Computed values

formula, case, theory, remark, result
clean tungsten (110) surface, "reaction ZrCl4 → ZrCl3* + Cl* at a full inhibitor layer of aniline (bound by aniline → C6H6N* + ½ H2; 2.7 per nm²), 1.48 nm² cell", optB88-vdW//r²SCAN+rVV10, not checked against measurements, energy change of reaction from isolated reactants to adsorbed products -1.12 eV
clean copper (111) surface, "reaction [C4H3S]* + HfCp(NMe2)3 → NMe2* + [C4H3S]Hf(C5H5)(NMe2)2* (HfCp(NMe2)3 = (cyclopentadienyl)tris(dimethylamido)hafnium) at a full inhibitor layer of thiophene (bound by thiophene → C4H3S* + ½ H2; 4.7 per nm²), less one molecule per cell,, 1.48 nm² cell", optB88-vdW//r²SCAN+rVV10, "not checked against measurements; from a constrained structure, not a true saddle", apparent activation energy relative to the separated reactants 1.68 eV; surface reaction barrier starting from the adsorbed state 2.59 eV
amorphous HfO₂ surface bearing 6.7 OH groups per nm², "reaction SiH3(nBu) → SiH2(nBu)* + H* (with one of the surface's OH pulled off it and onto the Si in the product's settled form, so that the unit has no bond to the surface; SiH3(nBu) = butylsilane), 1.19 nm² cell, gas at 10 Pa", transition-state theory on HSE06-D3(BJ)//r²SCAN+rVV10, r2SCAN+rVV10 missed its lab check on sticking probabilities; one patch of a glass that a learned potential made; with estimated vibrations, log10 of the rate constant from the adsorbed state in s⁻¹ at 250 °C 1.8
bare TiN(100), "reaction Ru(chd)(CO)3 → C9H7O3Ru* + H* (by C-H scission, on the surface's metal atoms; Ru(chd)(CO)3 = tricarbonyl(1,3-cyclohexadiene)ruthenium) at a full inhibitor layer of aniline (bound by aniline → C6H6N* + ½ H2; 4.5 per nm²), 1.78 nm² cell, gas at 10 Pa", transition-state theory on r²SCAN+rVV10, "not checked against measurements; from a constrained structure, not a true saddle; the final products' energy is unknown; with estimated vibrations", "log10 of the site-normalized net reaction rate in s⁻¹ at 150 °C, with competing channels neglected -53.1; log10 of the site-normalized net reaction rate in s⁻¹ at 250 °C, with competing channels neglected -43.3; log10 of the site-normalized net reaction rate in s⁻¹ at 350 °C, with competing channels neglected -36.6"
bare Mo(110), "H2 adsorbed on a full inhibitor layer of pivalic acid (bound by tBuCOOH → C5H9O* + O* + ½ H2; 2.6 per nm²), 1.54 nm² cell, gas at 10 Pa", transition-state theory on optB88-vdW//r²SCAN+rVV10, r2SCAN+rVV10 missed its lab check on layers' densities and losses, "log10 of the fractional coverage of physisorbed or chemisorbed intact molecules in equilibrium with the gas at 250 °C, not counting reactions -7.7"
clean ruthenium (0001) surface, "reaction Hf(NMe2)4 → Hf(NMe2)3* + NMe2* (Hf(NMe2)4 = tetrakis(dimethylamido)hafnium) at a full inhibitor layer of 1,2-ethanedithiol (bound by ethanedithiol → C2H5S2* + ½ H2; 3.2 per nm²), less one molecule per cell,, 1.57 nm² cell, gas at 10 Pa", transition-state theory on rev-vdW-DF2//r²SCAN+rVV10, "not checked against measurements; an unconfirmed saddle; the inhibitors move aside, over an unknown barrier; the product can fall back, so it assumes a further step that takes 1 s; with estimated vibrations", "log10 of the site-normalized net reaction rate in s⁻¹ at 150 °C, with competing channels neglected -16.2; log10 of the site-normalized net reaction rate in s⁻¹ at 250 °C, with competing channels neglected -17.0; log10 of the site-normalized net reaction rate in s⁻¹ at 350 °C, with competing channels neglected -17.4"
a-Si₃N₄ with 4.3 NH₂/nm² and 4.3 NH/nm², "reaction [C9H21NO3Si]H* + Ru(EtCp)2 → [C9H21NO3Si]Ru(EtCp)* + EtCpH (Ru(EtCp)2 = bis(ethylcyclopentadienyl)ruthenium) at a full inhibitor layer of (3-aminopropyl)triethoxysilane (bound by APTES → SiC9H22NO3* + H*; 1.7 per nm²), less one molecule per cell,, 1.16 nm² cell", ωB97M-V//r²SCAN+rVV10, not checked against measurements; its edge-sharing tetrahedra may be unusually reactive; one patch of a glass that a learned potential made; the slab has a lower form, "apparent activation energy relative to the separated reactants 2.44 eV; surface reaction barrier starting from the adsorbed state 3.82 eV; energy change of reaction from isolated reactants to adsorbed products 1.95 eV; overall reaction energy, separated reactants to separated products 2.56 eV"
amorphous SiO₂ surface bearing 4.1 OH groups per nm², "reaction O-[C3H9Si]* + Si(NCO)4 → O-Si(NCO)3* + [C3H9Si]NCO at a full inhibitor layer of (dimethylamino)trimethylsilane (bound by SiMe3(NMe2) + H* → SiC3H9* + C2H7N; 2.8 per nm²), 1.45 nm² cell, gas at 10 Pa", transition-state theory on optB88-vdW//r²SCAN+rVV10, not checked against measurements; an unconfirmed saddle; one patch of a glass that a learned potential made; the separated products may be too high; the slab has a lower form; with estimated vibrations, "log10 of the site-normalized net reaction rate in s⁻¹ at 150 °C, with competing channels neglected -22.1; log10 of the site-normalized net reaction rate in s⁻¹ at 250 °C, with competing channels neglected -18.6; log10 of the site-normalized net reaction rate in s⁻¹ at 350 °C, with competing channels neglected -16.2"